Calculated properties

* CaYS2, thin film exposing the (110) face, roughly 11 Å in thickness, a {100} face of the cubic parent, outermost calcium substituted with barium: PBEsol (remark: doubtful) work function 2.16 eV
* Co2PdNi6 in C2/m, monoclinic, (0 0 1) slab, 7.1 Å thick film: HSE06 (remark: doubtful) work function 3.84 eV